DFT results

Q: What does r2SCAN on HSE06 geometries give for an Os-on-Al substitution in wurtzite AlN [P6₃mc] (charge -2, spin 3/2, about C3v symmetry, nucleus: Al with 4 N at 1.87 to 1.90 Å, 5.22 Å from the atom with the most spin, mean of 6 alike) (remark: the isotropic part lacks core polarization)?
A: The isotropic ²⁷Al hyperfine coupling a is 3.56 MHz and the axial ²⁷Al hyperfine coupling b (A∥ = a + 2b) is 0.30 MHz.

Q: What does r2SCAN on HSE06 geometries give for a defect pair of the H interstitial and a Ga-on-Al substitution in alpha-Al₂O₃ [R-3c] (charge 0, spin 1/2, about C3 symmetry, nucleus: Al with 6 O at 1.89 to 1.96 Å and 1 H at 1.96 Å, 1.96 Å from the atom with the most spin) (remark: this charge is never the stable one; the isotropic part lacks core polarization)?
A: The isotropic ²⁷Al hyperfine coupling a is -26.1 MHz and the axial ²⁷Al hyperfine coupling b (A∥ = a + 2b) is 1.85 MHz.